| compound | symmetry | case | measured | method | remark | result |
|---|---|---|---|---|---|---|
| Be3AsN | Pm-3m | - | - | HSE06 hybrid DFT | - | calculated min. direct gap 1.89 eV; calculated Eg (with SOC) 1.39 eV |
| alpha-zirconium monosilicide | Pnma | - | ZrSi (phase not stated): linear thermal expansion coefficient = 8.3 10⁻⁶/K | r2SCAN meta-GGA | - | mean linear thermal expansion coefficient at 300 K within the full quasi-harmonic approximation (r2SCAN) 7.7 ppm/°C; degree of cancellation of the positive thermal expansivity contribution by negative-γ phonon modes at T = 300 K (r2SCAN meta-GGA) 0.00 % |
| RbLi4AsI2 | P4/mmm | Te incorporated on the I sublattice (Te_{I}) | - | r2SCAN+rVV10, against HSE06's band edges | - | defect acceptor level above the valence band edge 0.52 eV; ionisation energy of the defect's deepest level with respect to the closer band edge 0.52 eV |
| LaMgGa | P-62m | - | - | r2SCAN meta-GGA | - | net spin moment 0.00 μ_B/atom |
| Cs2ZrTe3O12 | R-3m | - | - | HSE06 hybrid DFT | - | calculated bandgap energy 3.51 eV |
| Sr2MgFeSi4O12 | I4 | - | - | r2SCAN meta-GGA | the magnetic order is undecided | maximum magnetic moment on an individual atom 3.39 μ_B; saturation magnetization 0.17 T; energy of the lowest non-ferromagnetic order relative to the ferromagnetic state 0.0 meV per magnetic atom |
| Cu2GeTe3 | Cc | (001) surface | - | r2SCAN+rVV10 | - | surface energy σ 0.44 J/m^2 |
| Ba3PO2N2H | Pnma | - | - | r2SCAN meta-GGA | - | modulus of rigidity (G) 38 GPa; E-modulus 97 GPa |
| TlY5Al12N18 | Cm | - | - | r2SCANh | - | calculated bandgap energy 3.05 eV |
| CsTi3Sb3 | C2/m | - | - | r2SCAN+rVV10 | - | volume 26.5 A^3/atom |
| RuGaAl | I4mm | - | - | r2SCAN meta-GGA | - | K0 185 GPa |
| Mn2Co3Ga (11-21) | P-3m1 | - | - | r2SCAN meta-GGA | - | surface energy σ 2.32 J/m^2 |
| TiNb2S9 | P2_1/m | - | - | HSE06 hybrid DFT | - | calculated bandgap energy 1.01 eV |
| Cu2SiTe3 | Cc | - | - | the study of doping limits (r2SCAN+rVV10, against HSE06's band edges) | - | EF − EV at the p-type doping limit -0.72 eV; upper limit of the Fermi level under n-type doping, measured down from the CBM 0.64 eV |
| GaTi2VO8 | Cmce | (010) surface | - | r2SCAN+rVV10 | - | semilocal ionisation potential IP = E_vac − EV 7.50 eV; semilocal electron affinity χ = E_vac − EC 6.12 eV |
| Fe4CoGa2 (01-18) | R-3m | - | - | r2SCAN meta-GGA | - | surface energy σ 1.86 J/m^2 |